Simulation summary

- HfTiGe2O8 (I-4), +1.6% biaxial strain in the (001) plane: hybrid DFT (HSE06) calculated band gap 4.06 eV